Computed values

[PET-OMAD-S+D3(BJ) (machine-learned potential)] orthorhombic Cd3ZnTe3Se [Amm2]: VRH shear modulus G = 15.07 GPa, Hill-averaged Young's modulus = 41.06 GPa, maximum phonon frequency at Γ (simulation cell) = 193.6 1/cm, ΔH_mix relative to Cd3ZnTe4 (Amm2) and Cd3ZnSe4 (Amm2) = -0.494 meV per atom, Poisson's ratio (Hill) = 0.362, longitudinal sound speed in the polycrystalline material = 3.414 km s⁻¹